We ran HSE06-D3(BJ)//r2SCAN+rVV10 on the reaction O-SiHCl2* + NH3 → O-SiCl2(NH2)* + H2 (co-reactant's ligand exchange; following O-H* + SiHCl3 → O-SiHCl2* + HCl; the grafted Si is bonded to one O of the surface) on α-cristobalite SiO2(101) surface with 4.9 single silanol groups/nm² (in-plane supercell area of 1.63 nm²) and found that its lowest unoccupied energy level of the product slab with respect to vacuum, without any gaseous by-product is -1.29 eV.

When the etch step (*Ge)SiF3 + H2O(g) → *GeH + SiF3(OH)(g) (H2O breaking the last Si-Ge back bond) on Ge(111) with a monolayer of H (one on each outermost Ge atom) (simulation cell of 1.25 nm²) is calculated with r2SCAN+rVV10 (remark: its k-points omit Γ, so the gap may be too wide), the vacuum-aligned lowest unoccupied level of the product slab, free of gaseous products is -3.20 eV.